First-principles data

amorphous Nb₂O₅ network, reaction Nb-O + H2 → Nb-H + H-O of one molecule with one Nb-O bond, single 3.99 Å bond screened for a low-energy TS, first shell of attacked Nb: 6 O, of leaving O: 2 Nb at 55° and 167° to the bond, molecule at the site but not yet reacted / r2SCAN+rVV10 (remark: a learned potential made the glass; other bonds change too) / distance between the attacked Nb and the leaving O: 3.96 Å / Nb(attacked)–H(attacking, from the molecule) distance: 2.21 Å / interatomic distance between the reacting molecule's attacking H and the migrating H: 0.76 Å / d(O_leaving–H_transferred): 2.78 Å